When S on Zn's site in zinc-blende ZnS [F-43m] (charge +2, Cs symmetry, local vibrational mode: the highest of 3 found about its light atoms, mainly a stretch of S-S) is calculated with PBEsol at r2SCAN's lattice (remark: the structure may be metastable in r2SCAN; the ground state's spin is unsure; the defect has a further local mode, which wasn't calculated), the harmonic wavenumber for a supercell of 64 lattice sites with single-k-point sampling is 520 cm^-1.
When an O atom (bonded to 2 Ga and 1 Zn at 1.85 to 1.96 Å) in amorphous InGaZnO_x (In/Ga/Zn molar ratio 1/4/1) (quenched structure 6, no defects) is calculated with HSE06 on r2SCAN geometries (remark: such values missed their lab check; a learned potential made the glass), the ¹⁷O NMR quadrupolar coupling parameter C_Q is 4.77 MHz.
We ran r2SCAN+rVV10 on an F atom (bonded to C, and to W of the surface; one of 3 alike) of intact adsorbed hexafluorobutadiene on clean W(110) surface (0.88 nm⁻² coverage) (remark: at best metastable, as a reacted form is lower) and found that its d_F-C is 1.51 Å, its bond length between adsorbate F and surface W is 2.24 Å and its perpendicular height above the outermost heavy atom of the adsorbate-free substrate is 2.2 Å.
When Al(CH3CH(CH2)CH3)(EtCp) adsorbed on Al/Ru-terminated RuAl(110) is calculated with r2SCAN+rVV10//rev-vdW-DF2 (remark: the same calculation in rev-vdW-DF2 missed its lab check; an adsorbate's ring lies on the surface, and has nearly left its metal; some starts fell apart, so it may be short-lived; the slab's lower magnetic state isn't used), the formation energy relative to Al(s), CH4(g) and H2(g) is 7.42 eV.
We ran DFT-HSE06 on a vacant oxygen site complexed with a fluorine substitutional on oxygen in α-Al2O3 [R-3c] (spin-polarized, total moment 1 μB at charge state 0 and 0 μB at charge state -1) and found that its acceptor ionization energy (0/−) is 7.05 eV and its (0/−) level's depth below the conduction band minimum is 1.07 eV.
When the reaction WF6 → WF5* + F* (dissociative adsorption) on bare InAs(110) (1.57 nm² cell) is calculated with transition-state theory on rev-vdW-DF2//r2SCAN+rVV10 (remark: r2SCAN+rVV10 missed its lab check on barriers), the log10 of the number of barrier crossings per second per free site from the gas at 1 Torr, 100 °C is -6.3, the log10 of the number of barrier crossings per second per free site from the gas at 1 Torr, 200 °C is -4.7, the log10 of the number of barrier crossings per second per free site from the gas at 1 Torr, 300 °C is -3.6, the log10 of the number of barrier crossings per second per free site from the gas at 1 Torr, 400 °C is -2.8, the common logarithm of the rate constant in s⁻¹ for the adsorbed reactant to cross the barrier at 100 °C is 0.6 and the common logarithm of the rate constant in s⁻¹ for the adsorbed reactant to cross the barrier at 200 °C is 3.2.
When the nickel self-interstitial in orthorhombic nickel silicide (Ni2Si) [Pnma] (nickel split-interstitial pair centered on an nickel lattice site, approx. ⟨010⟩-oriented) is calculated with PBEsol + dilute-defect thermodynamics with r2SCAN vibrations (remark: not checked against measurements), the log10 of the equilibrium defect concentration per lattice site at 400 °C in the stoichiometric crystal is -23.1, the log10 of the equilibrium defect concentration per lattice site at 400 °C with 0.2 at.% excess Ni is -21.5 and the log10 of the equilibrium defect concentration per lattice site at 400 °C with 0.2 at.% excess Si is -27.5.
When an In atom (bonded to 5 O; 3.42 Å from the defect) at an O vacancy with one H 2.2 Å away (charge -1; as H on metal; the missing O was bonded to 1 Ga and 2 Zn; the metals nearest to the vacant site are Zn at 1.6 Å, Ga at 1.7 Å, Zn at 1.7 Å, Zn at 2.7 Å and Zn at 3.3 Å) in a-InGaZnO4 is calculated with DFT-r2SCAN (remark: not checked against measurements; a learned potential made the glass; it may ionize in a larger cell; metals trap two of the electrons, and in HSE06 such forms are almost never as stable as charge +1; without the cell's charged background, about 0.2 eV higher per unit of positive charge; with the core hole its sign may differ), the initial-state In 1s core-level binding energy shift relative to the In average in the defect-free film is -0.15 eV and the defect-induced initial-state shift in the In 1s binding energy of the same atom is -0.07 eV.
When the ligand transfer F* + SiCl2(CH3)2 → Cl* + SiFCl(CH3)2, which hands Cl to a top Al atom (originally bonded to 5 F) on α-AlF3(11-20) (1.39 nm² cell) is calculated with r2SCAN+rVV10 (remark: this method missed its lab check on barriers; a more strongly bound state lies off this path), the largest cumulative energy rise from any state to a later one on the reaction and desorption pathway is 0.98 eV.
We ran DFT-PBEsol on Al on Pt's site next to a vacancy of Pt in Pt [Fm-3m] (in the lowest form on its migration path) (remark: this method missed its lab check) and found that its trace of the relaxation volume tensor is -8.4 Å^3.
When the 13 O atoms (those within 4 Å of the defect) at an O vacancy (charge +2; the missing O was bonded to 2 In, 1 Ga and 1 Zn; nearest metals Zn at 2.2 Å, Ga at 2.3 Å, In at 2.5 Å, In at 2.5 Å and Ga at 3.2 Å) in amorphous InGaZnO_x (In/Ga/Zn molar ratio 4/1/1) is calculated with DFT-r2SCAN (remark: not checked against measurements; a learned potential made the glass; includes a lasting rearrangement of the glass; without the cell's charged background, about 0.2 eV higher per unit of positive charge), the average defect-induced change in the initial-state O 1s binding energy of the same atoms is -0.03 eV.
When Mo(PF3)2* → Mo(PF3)* + PF3* on the Mo/Si-terminated tetragonal MoSi2(110) surface is calculated with r2SCAN+rVV10//rev-vdW-DF2 (remark: this method puts whole depositions too far uphill; a ligand is bound by another atom than usual), the surface reaction energy ΔE, each adsorbate in its own cell is -0.28 eV.
We ran r2SCAN+rVV10//rev-vdW-DF2 on the reaction Rh(Me-amd)(CO)2* → Rh(CO)2* + Me-amd* on Rh(111) precovered with 23.5 B per nm² (1.57 nm² cell, Me-amd: N,N'-dimethylacetamidinate) (remark: the same calculation in rev-vdW-DF2 missed its lab check on clean surfaces' barriers; the surface itself rearranges; an adsorbed state may be short-lived; the layer has a lower arrangement that the search missed; the search may have missed a lower arrangement of the layer; DFT didn't follow the whole path; the slab's lower magnetic state isn't used) and found that its reaction barrier measured from the adsorbed reactant is 0.63 eV.
We ran ωB97M-V//ωB97X-D3(BJ) on gaseous Mn(SiH3)(CO)5 (name: pentacarbonyl(silyl)manganese) (remark: not checked against measurements; the double hybrid and the other functionals disagree) and found that its vertical ionisation energy (VIE) is 8.83 eV and its adiabatic ionization energy is 8.35 eV.
We ran LAK on r2SCAN geometries on SiGe (F-43m) with a substitutional beryllium concentration of 1.5×10²¹ cm⁻³ (6.25% of the germanium sublattice) (atomically ordered alloy, neutral dopants on a regular lattice, r2SCAN cell of the dopant-free crystal, SOC off) (remark: not checked against measurements) and found that its distance of EF below the VB edge (undoped host, equal number of holes, jellium countercharge) is 0.655 eV.
When a surface Ru atom (bonded to 9 Ru, and to Br and Ti of the adsorbate; 1.2 Å below the adsorbate-free surface's top heavy atom; one of 2 alike) beside reacted TiBr4 (split into Br3Ti (on O and Ru) and Br (on Ru)) on Ru(0001)-(2×2) with 0.25 ML of O in hcp sites (0.99 nm⁻² coverage) is calculated with RPBE ΔSCF on r2SCAN+rVV10 geometries (remark: its lab check passed, but had no case like this; other products may be lower), the Ru 3d5/2 binding energy (referenced to the Fermi level, calibrated to one measured line) is 279.72 eV and the ΔBE(Ru 3d5/2) vs. the substrate peak is -0.28 eV.